DFT results

r2SCAN meta-GGA gives BaOs2O6 (No. 162) an unsigned quadrupole coupling constant (QCC) of Os of 313 MHz and a frequency of the uppermost Os NQR line of 157 MHz.
r2SCAN meta-GGA predicts that K2HgSn (Cmcm) has an unsigned quadrupole coupling constant (QCC) of Hg of 558 MHz and a frequency of the uppermost Hg NQR line of 282 MHz.
r2SCAN meta-GGA predicts that ScIr4Al3 (No. 123) has an unsigned quadrupole coupling constant (QCC) of Ir of 62.5 MHz and a frequency of the uppermost Ir NQR line of 31.7 MHz.
r2SCAN meta-GGA gives CrMnIr2 (No. 123) an unsigned quadrupole coupling constant (QCC) of Mn of 3.20 MHz, a frequency of the uppermost Mn NQR line of 0.961 MHz, a main component Vzz of the EFG tensor at Ir of 8.47 ×10²¹ V/m², an electric field gradient asymmetry η at the iridium nucleus of 0.24, an unsigned quadrupole coupling constant (QCC) of Ir of 167 MHz and a frequency of the uppermost Ir NQR line of 84.4 MHz.
r2SCAN meta-GGA gives CaHgTi2O6 (No. 15) an unsigned quadrupole coupling constant (QCC) of Hg of 459 MHz and a frequency of the uppermost Hg NQR line of 230 MHz.
r2SCAN meta-GGA gives PdCrIrO6 (No. 163) an unsigned quadrupole coupling constant (QCC) of Ir of 189 MHz and a frequency of the uppermost Ir NQR line of 94.7 MHz.
r2SCAN meta-GGA predicts that CaHgPb (P63/mmc) has an unsigned quadrupole coupling constant (QCC) of Hg of 212 MHz and a frequency of the uppermost Hg NQR line of 106 MHz.
r2SCAN meta-GGA gives SrAu2Zn3 (No. 191) an unsigned quadrupole coupling constant (QCC) of Au of 168 MHz and a frequency of the uppermost Au NQR line of 84.0 MHz.
r2SCAN meta-GGA gives B19 MoIr (Pmma) an unsigned quadrupole coupling constant (QCC) of Ir of 114 MHz and a frequency of the uppermost Ir NQR line of 57.4 MHz.
r2SCAN+rVV10 gives Rb2Au2TiS4 (No. 132) an unsigned quadrupole coupling constant (QCC) of Au of 145 MHz and a frequency of the uppermost Au NQR line of 73.4 MHz.
r2SCAN meta-GGA predicts that PdAuAl (P-1) has an unsigned quadrupole coupling constant (QCC) of Au of 157 MHz and a frequency of the uppermost Au NQR line of 85.1 MHz.
r2SCAN meta-GGA gives SrAu2P (No. 119) an unsigned quadrupole coupling constant (QCC) of Au of 608 MHz and a frequency of the uppermost Au NQR line of 319 MHz.
r2SCAN meta-GGA gives LaAg3Au (No. 107) an unsigned quadrupole coupling constant (QCC) of Au of 363 MHz and a frequency of the uppermost Au NQR line of 181 MHz.
r2SCAN+rVV10 gives SrAu2Bi4 (No. 65) an unsigned quadrupole coupling constant (QCC) of Au of 190 MHz and a frequency of the uppermost Au NQR line of 95.2 MHz.
r2SCAN meta-GGA predicts that RbAu(SO4)2 (No. 2) has an unsigned quadrupole coupling constant (QCC) of Au of 102 MHz and a frequency of the uppermost Au NQR line of 52.2 MHz.
r2SCAN meta-GGA predicts that TaAu (No. 129) has an unsigned quadrupole coupling constant (QCC) of Au of 62.3 MHz and a frequency of the uppermost Au NQR line of 31.1 MHz.